DFT results

According to PBE, cubic Cu₃GaN in Pm3̄m, no. 221 (under 7.5 GPa pressure) has a volume per atom of 12.0 A^3/atom.